With r2SCAN+rVV10//rev-vdW-DF2, we obtain for cyclo[SiSiSi] adsorbed on Rh(111) (remark: the same calculation in rev-vdW-DF2 missed its lab check; an adsorbate's atoms are at most weakly bonded to each other; the slab's lower magnetic state isn't used) a formation energy relative to SiH4(g) and H2(g) of -4.43 eV. Calculations on Ru(10-11) slab carrying adsorbed Ru(cyclo[C(CHCH3)CHCHCHCHCH]) with rev-vdW-DF2 (remark: this method missed its lab check) yield an E_form (ref. Ru(s), CH4(g), H2(g)) of 5.76 eV. With HSE06, we obtain for Cl interstitial in amorphous Ga-Zn-O (Ga:Zn = 1:2) (site optimized at q = -1 to chloride, Cl bound to Zn neighbors at 2.34 Å, 2.39 Å and 2.55 Å, εF at the CBM, Cl chemical potential from ½Cl2) (remark: a learned potential made the glass; not checked against measurements; one site in one model) a defect formation energy, q = -1 of -1.26 eV. With HSE06 (relaxed in HSE06), we obtain for one extra H2O molecule (intact or dissociated into two OH groups) in amorphous In-Ga-Zn-O (In:Ga:Zn = 2:3:1) (at a site beside a void where it rests at charge 0 as two hydroxyls, with O bonded to Ga at 1.85 Å, Ga at 2.09 Å, and O bonded to Ga at 1.91 Å, Zn at 2.09 Å, Fermi level at the conduction band minimum, against water vapour) (remark: a learned potential made the glass; not checked against measurements, and a related check on crystals missed; without dispersion; one site in one model; the glass itself moved as HSE06 relaxed it) a defect formation energy, q = 0 of -0.54 eV. With rev-vdW-DF2, we obtain for MoO(CH3)Cl3 adsorbed on the Mo (111) facet (remark: this method missed its lab check; some starts fell apart, so it may be short-lived) a formation energy relative to Mo(s), CH4(g), HCl(g), H2O(g) and H2(g) of -6.10 eV. With DD-PBE0, we obtain for a single F-for-O substitution in a low-density model of amorphous InGaZnO4 at 5.24 g/cm³ (mean over sites, Fermi level at the conduction band minimum, against ½F2 and ½O2) (remark: a learned potential made the glass; not checked against measurements) a defect formation energy, q = +1 of -0.15 eV. Calculations on the SiBrCl adsorbate on the Si termination of hexagonal MoSi2(10-11) with rev-vdW-DF2 (remark: this method missed its lab check; some starts fell apart, so it may be short-lived) yield an E_f (vs. HCl(g), SiH4(g), HBr(g), H2(g)) of -2.64 eV. Calculations on IrO(hfac) adsorbed on Ir(111) (hfac: hexafluoroacetylacetonate) with RPBE//rev-vdW-DF2 (remark: the same calculation in rev-vdW-DF2 missed its lab check) yield a formation energy relative to Ir(s), H2O(g), CH4(g), HF(g) and H2(g) of 14.34 eV. With rev-vdW-DF2, we obtain for SiI adsorbed on Si-terminated PtSi(011) (axes b < a < c) (remark: this method missed its lab check; some starts fell apart, so it may be short-lived) a formation energy relative to SiH4(g), HI(g) and H2(g) of -1.32 eV. With optB88-vdW//rev-vdW-DF2, we obtain for surface-bound Mo(HBr)(NH)Br2 on (001)-oriented, Mo/N-terminated beta-phase Mo2N (remark: the same calculation in rev-vdW-DF2 missed its lab check; some starts fell apart, so it may be short-lived) an E_form using solid Mo and HBr, NH3 and H2 gases as references of -4.15 eV. With optB88-vdW//rev-vdW-DF2, we obtain for AlBrCl adsorbed on Al/Sc-terminated Al3Sc(111) (remark: the same calculation in rev-vdW-DF2 missed its lab check) an E_form using solid Al and HBr, HCl and H2 gases as references of -3.56 eV. With HISS, we obtain for interstitial H near the interface of SiO2 on Si(111) (2.5 Å into the Si from interface 2, bonded to 2 Si at charge +1, bonded to 1 Si at charge -1, Fermi level at the VBM of Si, against H2 molecules) (remark: one site in one model; not checked against measurements) a formation energy (q = +1) of 0.71 eV, a formation energy (q = 0) of 1.88 eV and a formation energy (q = -1) of 2.80 eV. With HISS, we obtain for one F atom replacing one O atom in amorphous In-Ga oxide (In:Ga atomic ratio 1:1) (O site, d(Ga–O) = 1.85, 1.88, 2.04 Å in the defect-free cell, EF = E_CBM, chemical potentials from ½F2 and ½O2) (remark: a learned potential made the glass; not checked against measurements; one site in one model) a defect formation energy, q = -1 of 1.88 eV. With r2SCAN+rVV10//rev-vdW-DF2, we obtain for Ru(cyclo[CCHCHCHCH])Cp adsorbed on Ru/Si-terminated CsCl-type RuSi(110) (remark: the same calculation in rev-vdW-DF2 missed its lab check) an E_form (ref. Ru(s), CH4(g), H2(g)) of 11.93 eV. With RPBE//rev-vdW-DF2, we obtain for CoH on Al/Co-terminated CoAl(110) (remark: the same calculation in rev-vdW-DF2 missed its lab check; may include the slab's own magnetism) a formation energy with respect to solid Co and gas-phase H2 of 0.55 eV. With r2SCAN+rVV10//rev-vdW-DF2, we obtain for CHCHCHC on N/Ti-terminated TiN(100) (remark: the same calculation in rev-vdW-DF2 missed its lab check) a formation energy relative to CH4(g) and H2(g) of 6.61 eV. Calculations on Co(CH3N(CH3)CH2CHN(CH3)CH3)Cl2 adsorbed on CoSi2(111) terminated by a layer of Si atoms with rev-vdW-DF2 (remark: this method missed its lab check; a bond is so stretched that an adsorbate may be little more than its pieces; some starts fell apart, so it may be short-lived) yield a formation energy relative to Co(s), CH4(g), NH3(g), HCl(g) and H2(g) of 2.90 eV. Calculations on surface-bound CH3CH on silicon-terminated NbSi2(10-12) with r2SCAN+rVV10//rev-vdW-DF2 (remark: the same calculation in rev-vdW-DF2 missed its lab check) yield a formation energy relative to CH4(g) and H2(g) of 1.19 eV. Calculations on one N atom replacing one O atom in amorphous In-Zn oxide (In:Zn atomic ratio 1:3) (O site, host d(O–In) = 2.08, 2.11, 2.35 Å and d(O–Zn) = 2.15 Å, EF = E_CBM, μ = ½E(N2) and ½E(O2)) with r2SCAN (remark: a learned potential made the glass; not checked against measurements, and a related check on crystals missed; one site in one model) yield a defect formation energy, q = +1 of 3.68 eV and a defect formation energy, q = -1 of 4.32 eV.